Calculated properties

Hf3ZrGe4Si4 (C222) | PBE (remark: doubtful: it includes the strain energy of another functional's geometry) | energy of mixing from ZrGeSi and HfGeSi in the F222 structure: -0.956 meV/atom